Within scalar-relativistic r2SCAN, a single gas-phase pair of neutral Be and Br atoms (lowest electronic state identified) is found to have an energy of the highest occupied orbital at an internuclear distance of 1.4 Å of -4.64 eV, an energy of the highest occupied orbital at an internuclear distance of 1.5 Å of -4.76 eV and an energy of the highest occupied orbital at an internuclear distance of 1.6 Å of -4.90 eV.
Within scalar-relativistic r2SCAN, a single gas-phase pair of neutral Ge and Lu atoms (lowest electronic state identified) is found to have an energy of the highest occupied orbital at an internuclear distance of 0.35 Å of -5.97 eV, an energy of the highest occupied orbital at an internuclear distance of 0.4 Å of -5.73 eV, an energy of the highest occupied orbital at an internuclear distance of 0.45 Å of -6.05 eV, an energy of the highest occupied orbital at an internuclear distance of 0.5 Å of -5.25 eV, an energy of the highest occupied orbital at an internuclear distance of 0.6 Å of -4.20 eV and an energy of the highest occupied orbital at an internuclear distance of 0.7 Å of -4.12 eV.
a single gas-phase pair of neutral Ru and Ag atoms (lowest electronic state identified) was studied in scalar-relativistic r2SCAN, where its energy of the highest occupied orbital at an internuclear distance of 1.4 Å equals -4.21 eV, its energy of the highest occupied orbital at an internuclear distance of 1.5 Å equals -4.14 eV, its energy of the highest occupied orbital at an internuclear distance of 1.6 Å equals -4.07 eV, its energy of the highest occupied orbital at an internuclear distance of 1.8 Å equals -3.88 eV, its energy of the highest occupied orbital at an internuclear distance of 2 Å equals -4.05 eV and its energy of the highest occupied orbital at an internuclear distance of 2.2 Å equals -4.21 eV.
Within scalar-relativistic r2SCAN, a single gas-phase pair of neutral P and S atoms (lowest electronic state identified) is found to have an energy of the highest occupied orbital at an internuclear distance of 0.9 Å of -2.38 eV, an energy of the highest occupied orbital at an internuclear distance of 1 Å of -2.47 eV, an energy of the highest occupied orbital at an internuclear distance of 1.1 Å of -2.57 eV, an energy of the highest occupied orbital at an internuclear distance of 1.2 Å of -2.77 eV, an energy of the highest occupied orbital at an internuclear distance of 1.3 Å of -3.03 eV and an energy of the highest occupied orbital at an internuclear distance of 1.4 Å of -3.33 eV.
Within scalar-relativistic r2SCAN, a single gas-phase pair of neutral Al and Sb atoms (lowest electronic state identified) is found to have an energy of the highest occupied orbital at an internuclear distance of 0.6 Å of -2.38 eV, an energy of the highest occupied orbital at an internuclear distance of 0.7 Å of -5.77 eV, an energy of the highest occupied orbital at an internuclear distance of 0.8 Å of -6.95 eV, an energy of the highest occupied orbital at an internuclear distance of 0.9 Å of -7.11 eV, an energy of the highest occupied orbital at an internuclear distance of 1 Å of -7.22 eV and an energy of the highest occupied orbital at an internuclear distance of 1.1 Å of -7.18 eV.
a single gas-phase pair of neutral Rb and Ta atoms (lowest electronic state identified) was studied in scalar-relativistic r2SCAN, where its energy of the highest occupied orbital at an internuclear distance of 1.4 Å equals -3.86 eV, its energy of the highest occupied orbital at an internuclear distance of 1.5 Å equals -3.79 eV, its energy of the highest occupied orbital at an internuclear distance of 1.6 Å equals -3.49 eV, its energy of the highest occupied orbital at an internuclear distance of 1.8 Å equals -3.07 eV, its energy of the highest occupied orbital at an internuclear distance of 2 Å equals -2.93 eV and its energy of the highest occupied orbital at an internuclear distance of 2.2 Å equals -2.94 eV.
Within scalar-relativistic r2SCAN, a single gas-phase pair of neutral Li and Cs atoms (lowest electronic state identified) is found to have an energy of the highest occupied orbital at an internuclear distance of 0.35 Å of -2.16 eV, an energy of the highest occupied orbital at an internuclear distance of 0.4 Å of -1.64 eV, an energy of the highest occupied orbital at an internuclear distance of 0.45 Å of -2.92 eV, an energy of the highest occupied orbital at an internuclear distance of 0.5 Å of -2.81 eV, an energy of the highest occupied orbital at an internuclear distance of 0.6 Å of -2.59 eV and an energy of the highest occupied orbital at an internuclear distance of 0.7 Å of -2.32 eV.
Within scalar-relativistic r2SCAN, an isolated pair of neutral Ar and V atoms (lowest electronic state found) is found to have an energy of the highest occupied orbital at an internuclear distance of 0.2 Å of -6.13 eV, an energy of the highest occupied orbital at an internuclear distance of 0.25 Å of -4.72 eV, an energy of the highest occupied orbital at an internuclear distance of 0.3 Å of -3.88 eV, an energy of the highest occupied orbital at an internuclear distance of 0.35 Å of -4.26 eV, an energy of the highest occupied orbital at an internuclear distance of 0.4 Å of -4.05 eV and an energy of the highest occupied orbital at an internuclear distance of 0.45 Å of -4.25 eV.
a single gas-phase pair of neutral Te and La atoms (lowest electronic state identified) was studied in scalar-relativistic r2SCAN, where its energy of the highest occupied orbital at an internuclear distance of 0.35 Å equals -3.88 eV, its energy of the highest occupied orbital at an internuclear distance of 0.4 Å equals -3.24 eV, its energy of the highest occupied orbital at an internuclear distance of 0.45 Å equals -4.30 eV, its energy of the highest occupied orbital at an internuclear distance of 0.5 Å equals -6.49 eV, its energy of the highest occupied orbital at an internuclear distance of 0.6 Å equals -5.81 eV and its energy of the highest occupied orbital at an internuclear distance of 0.7 Å equals -4.68 eV.
an isolated pair of neutral Nb and Os atoms (lowest electronic state found) was studied in scalar-relativistic r2SCAN, where its energy of the highest occupied orbital at an internuclear distance of 0.8 Å equals -3.34 eV, its energy of the highest occupied orbital at an internuclear distance of 0.9 Å equals -3.36 eV, its energy of the highest occupied orbital at an internuclear distance of 1 Å equals -3.26 eV, its energy of the highest occupied orbital at an internuclear distance of 1.1 Å equals -3.21 eV, its energy of the highest occupied orbital at an internuclear distance of 1.2 Å equals -3.33 eV and its energy of the highest occupied orbital at an internuclear distance of 1.3 Å equals -3.39 eV.
Within scalar-relativistic r2SCAN, a single gas-phase pair of neutral P and Sn atoms (lowest electronic state identified) is found to have an energy of the highest occupied orbital at an internuclear distance of 2 Å of -6.13 eV and an energy of the highest occupied orbital at an internuclear distance of 2.2 Å of -5.68 eV.
a single gas-phase pair of neutral O and Se atoms (lowest electronic state identified) was studied in scalar-relativistic r2SCAN, where its energy of the highest occupied orbital at an internuclear distance of 0.45 Å equals -3.56 eV, its energy of the highest occupied orbital at an internuclear distance of 0.5 Å equals -3.25 eV, its energy of the highest occupied orbital at an internuclear distance of 0.6 Å equals -3.71 eV, its energy of the highest occupied orbital at an internuclear distance of 0.7 Å equals -3.85 eV, its energy of the highest occupied orbital at an internuclear distance of 0.8 Å equals -4.27 eV and its energy of the highest occupied orbital at an internuclear distance of 0.9 Å equals -4.19 eV.
Within scalar-relativistic r2SCAN, a single gas-phase pair of neutral S and Rh atoms (lowest electronic state identified) is found to have an energy of the highest occupied orbital at an internuclear distance of 2 Å of -4.98 eV.
Within scalar-relativistic r2SCAN, a single gas-phase pair of neutral Ar and Ge atoms (lowest electronic state identified) is found to have an energy of the highest occupied orbital at an internuclear distance of 0.2 Å of -3.91 eV, an energy of the highest occupied orbital at an internuclear distance of 0.25 Å of -4.09 eV, an energy of the highest occupied orbital at an internuclear distance of 0.3 Å of -3.90 eV, an energy of the highest occupied orbital at an internuclear distance of 0.35 Å of -5.49 eV, an energy of the highest occupied orbital at an internuclear distance of 0.4 Å of -4.59 eV and an energy of the highest occupied orbital at an internuclear distance of 0.45 Å of -3.11 eV.
Within scalar-relativistic r2SCAN, a single gas-phase pair of neutral Ge and Ru atoms (lowest electronic state identified) is found to have an energy of the highest occupied orbital at an internuclear distance of 0.7 Å of -4.38 eV, an energy of the highest occupied orbital at an internuclear distance of 0.8 Å of -4.32 eV, an energy of the highest occupied orbital at an internuclear distance of 0.9 Å of -4.21 eV, an energy of the highest occupied orbital at an internuclear distance of 1 Å of -4.14 eV, an energy of the highest occupied orbital at an internuclear distance of 1.1 Å of -3.93 eV and an energy of the highest occupied orbital at an internuclear distance of 1.2 Å of -3.62 eV.
a single gas-phase pair of neutral As and Kr atoms (lowest electronic state identified) was studied in scalar-relativistic r2SCAN, where its energy of the highest occupied orbital at an internuclear distance of 3.5 Å equals -6.10 eV and its energy of the highest occupied orbital at an internuclear distance of 3.75 Å equals -6.20 eV.
a single gas-phase pair of neutral Li and Sc atoms (lowest electronic state identified) was studied in scalar-relativistic r2SCAN, where its energy of the highest occupied orbital at an internuclear distance of 1.3 Å equals -3.80 eV, its energy of the highest occupied orbital at an internuclear distance of 1.4 Å equals -3.79 eV, its energy of the highest occupied orbital at an internuclear distance of 1.5 Å equals -3.78 eV, its energy of the highest occupied orbital at an internuclear distance of 1.6 Å equals -3.75 eV, its energy of the highest occupied orbital at an internuclear distance of 1.8 Å equals -3.70 eV and its energy of the highest occupied orbital at an internuclear distance of 2 Å equals -3.66 eV.
a single gas-phase pair of neutral Li and Hf atoms (lowest electronic state identified) was studied in scalar-relativistic r2SCAN, where its energy of the highest occupied orbital at an internuclear distance of 0.125 Å equals -4.79 eV, its energy of the highest occupied orbital at an internuclear distance of 0.15 Å equals -4.78 eV, its energy of the highest occupied orbital at an internuclear distance of 0.2 Å equals -4.39 eV, its energy of the highest occupied orbital at an internuclear distance of 0.25 Å equals -4.15 eV, its energy of the highest occupied orbital at an internuclear distance of 0.3 Å equals -3.90 eV and its energy of the highest occupied orbital at an internuclear distance of 0.35 Å equals -4.83 eV.
an isolated pair of neutral Ti and Tl atoms (lowest electronic state found) was studied in scalar-relativistic r2SCAN, where its energy of the highest occupied orbital at an internuclear distance of 0.3 Å equals -5.39 eV, its energy of the highest occupied orbital at an internuclear distance of 0.35 Å equals -4.83 eV, its energy of the highest occupied orbital at an internuclear distance of 0.4 Å equals -2.84 eV, its energy of the highest occupied orbital at an internuclear distance of 0.45 Å equals -3.41 eV, its energy of the highest occupied orbital at an internuclear distance of 0.5 Å equals -3.34 eV and its energy of the highest occupied orbital at an internuclear distance of 0.6 Å equals -3.58 eV.
Within scalar-relativistic r2SCAN, a single gas-phase pair of neutral As and Re atoms (lowest electronic state identified) is found to have an energy of the highest occupied orbital at an internuclear distance of 0.35 Å of -2.61 eV, an energy of the highest occupied orbital at an internuclear distance of 0.4 Å of -2.92 eV, an energy of the highest occupied orbital at an internuclear distance of 0.45 Å of -2.99 eV, an energy of the highest occupied orbital at an internuclear distance of 0.5 Å of -3.47 eV, an energy of the highest occupied orbital at an internuclear distance of 0.6 Å of -4.51 eV and an energy of the highest occupied orbital at an internuclear distance of 0.7 Å of -4.53 eV.
Within scalar-relativistic r2SCAN, a single gas-phase pair of neutral Ar and Rh atoms (lowest electronic state identified) is found to have an energy of the highest occupied orbital at an internuclear distance of 0.25 Å of -5.31 eV, an energy of the highest occupied orbital at an internuclear distance of 0.3 Å of -5.35 eV, an energy of the highest occupied orbital at an internuclear distance of 0.35 Å of -5.80 eV, an energy of the highest occupied orbital at an internuclear distance of 0.4 Å of -6.22 eV, an energy of the highest occupied orbital at an internuclear distance of 0.45 Å of -5.24 eV and an energy of the highest occupied orbital at an internuclear distance of 0.5 Å of -4.38 eV.
a single gas-phase pair of neutral Cu and Pt atoms (lowest electronic state identified) was studied in scalar-relativistic r2SCAN, where its energy of the highest occupied orbital at an internuclear distance of 0.35 Å equals -1.77 eV, its energy of the highest occupied orbital at an internuclear distance of 0.4 Å equals -1.90 eV, its energy of the highest occupied orbital at an internuclear distance of 0.45 Å equals -2.43 eV, its energy of the highest occupied orbital at an internuclear distance of 0.5 Å equals -3.87 eV, its energy of the highest occupied orbital at an internuclear distance of 0.6 Å equals -5.72 eV and its energy of the highest occupied orbital at an internuclear distance of 0.7 Å equals -5.45 eV.
Within scalar-relativistic r2SCAN, a single gas-phase pair of neutral K and In atoms (lowest electronic state identified) is found to have an energy of the highest occupied orbital at an internuclear distance of 0.6 Å of -3.13 eV, an energy of the highest occupied orbital at an internuclear distance of 0.7 Å of -3.58 eV, an energy of the highest occupied orbital at an internuclear distance of 0.8 Å of -3.64 eV, an energy of the highest occupied orbital at an internuclear distance of 0.9 Å of -3.74 eV, an energy of the highest occupied orbital at an internuclear distance of 1 Å of -3.77 eV and an energy of the highest occupied orbital at an internuclear distance of 1.1 Å of -3.73 eV.
a single gas-phase pair of neutral Li and Ag atoms (lowest electronic state identified) was studied in scalar-relativistic r2SCAN, where its energy of the highest occupied orbital at an internuclear distance of 0.35 Å equals -4.03 eV, its energy of the highest occupied orbital at an internuclear distance of 0.4 Å equals -4.04 eV, its energy of the highest occupied orbital at an internuclear distance of 0.45 Å equals -4.03 eV, its energy of the highest occupied orbital at an internuclear distance of 0.5 Å equals -4.00 eV, its energy of the highest occupied orbital at an internuclear distance of 0.6 Å equals -3.92 eV and its energy of the highest occupied orbital at an internuclear distance of 0.7 Å equals -3.75 eV.
a single gas-phase pair of neutral Ni and Pd atoms (lowest electronic state identified) was studied in scalar-relativistic r2SCAN, where its energy of the highest occupied orbital at an internuclear distance of 0.3 Å equals -5.26 eV, its energy of the highest occupied orbital at an internuclear distance of 0.35 Å equals -5.61 eV, its energy of the highest occupied orbital at an internuclear distance of 0.4 Å equals -5.56 eV, its energy of the highest occupied orbital at an internuclear distance of 0.45 Å equals -5.11 eV, its energy of the highest occupied orbital at an internuclear distance of 0.5 Å equals -4.99 eV and its energy of the highest occupied orbital at an internuclear distance of 0.6 Å equals -4.67 eV.
Within scalar-relativistic r2SCAN, a single gas-phase pair of neutral I and Tl atoms (lowest electronic state identified) is found to have an energy of the highest occupied orbital at an internuclear distance of 0.9 Å of -2.98 eV, an energy of the highest occupied orbital at an internuclear distance of 1 Å of -2.89 eV, an energy of the highest occupied orbital at an internuclear distance of 1.1 Å of -3.12 eV, an energy of the highest occupied orbital at an internuclear distance of 1.2 Å of -3.42 eV, an energy of the highest occupied orbital at an internuclear distance of 1.3 Å of -3.69 eV and an energy of the highest occupied orbital at an internuclear distance of 1.4 Å of -3.91 eV.
an isolated pair of neutral Ne and As atoms (lowest electronic state found) was studied in scalar-relativistic r2SCAN, where its energy of the highest occupied orbital at an internuclear distance of 1 Å equals -3.70 eV, its energy of the highest occupied orbital at an internuclear distance of 1.1 Å equals -3.71 eV, its energy of the highest occupied orbital at an internuclear distance of 1.2 Å equals -3.76 eV, its energy of the highest occupied orbital at an internuclear distance of 1.3 Å equals -3.84 eV, its energy of the highest occupied orbital at an internuclear distance of 1.4 Å equals -3.92 eV and its energy of the highest occupied orbital at an internuclear distance of 1.5 Å equals -4.02 eV.
Within scalar-relativistic r2SCAN, a single gas-phase pair of neutral Ni and Pb atoms (lowest electronic state identified) is found to have an energy of the highest occupied orbital at an internuclear distance of 0.8 Å of -5.77 eV, an energy of the highest occupied orbital at an internuclear distance of 0.9 Å of -5.22 eV, an energy of the highest occupied orbital at an internuclear distance of 1 Å of -5.18 eV, an energy of the highest occupied orbital at an internuclear distance of 1.1 Å of -5.45 eV, an energy of the highest occupied orbital at an internuclear distance of 1.2 Å of -5.03 eV and an energy of the highest occupied orbital at an internuclear distance of 1.3 Å of -4.58 eV.
Within scalar-relativistic r2SCAN, a single gas-phase pair of neutral Co and Y atoms (lowest electronic state identified) is found to have an energy of the highest occupied orbital at an internuclear distance of 0.6 Å of -3.24 eV, an energy of the highest occupied orbital at an internuclear distance of 0.7 Å of -3.52 eV, an energy of the highest occupied orbital at an internuclear distance of 0.8 Å of -3.67 eV, an energy of the highest occupied orbital at an internuclear distance of 0.9 Å of -3.68 eV, an energy of the highest occupied orbital at an internuclear distance of 1 Å of -3.62 eV and an energy of the highest occupied orbital at an internuclear distance of 1.1 Å of -3.57 eV.
a single gas-phase pair of neutral Fe and Sb atoms (lowest electronic state identified) was studied in scalar-relativistic r2SCAN, where its energy of the highest occupied orbital at an internuclear distance of 0.7 Å equals -5.18 eV, its energy of the highest occupied orbital at an internuclear distance of 0.8 Å equals -5.20 eV, its energy of the highest occupied orbital at an internuclear distance of 0.9 Å equals -5.26 eV, its energy of the highest occupied orbital at an internuclear distance of 1 Å equals -5.18 eV, its energy of the highest occupied orbital at an internuclear distance of 1.1 Å equals -5.32 eV and its energy of the highest occupied orbital at an internuclear distance of 1.2 Å equals -4.22 eV.
a single gas-phase pair of neutral O and Nb atoms (lowest electronic state identified) was studied in scalar-relativistic r2SCAN, where its energy of the highest occupied orbital at an internuclear distance of 0.45 Å equals -3.85 eV, its energy of the highest occupied orbital at an internuclear distance of 0.5 Å equals -3.67 eV, its energy of the highest occupied orbital at an internuclear distance of 0.6 Å equals -3.57 eV, its energy of the highest occupied orbital at an internuclear distance of 0.7 Å equals -2.26 eV, its energy of the highest occupied orbital at an internuclear distance of 0.8 Å equals -2.87 eV and its energy of the highest occupied orbital at an internuclear distance of 0.9 Å equals -3.06 eV.
Within scalar-relativistic r2SCAN, a single gas-phase pair of neutral V and Pt atoms (lowest electronic state identified) is found to have an energy of the highest occupied orbital at an internuclear distance of 0.3 Å of -5.53 eV, an energy of the highest occupied orbital at an internuclear distance of 0.35 Å of -5.13 eV, an energy of the highest occupied orbital at an internuclear distance of 0.4 Å of -3.18 eV, an energy of the highest occupied orbital at an internuclear distance of 0.45 Å of -3.27 eV, an energy of the highest occupied orbital at an internuclear distance of 0.5 Å of -3.42 eV and an energy of the highest occupied orbital at an internuclear distance of 0.6 Å of -3.75 eV.